DFT (PBEsol) run on NbSe (P-6m2) finished: calculated E_g = 0.00 eV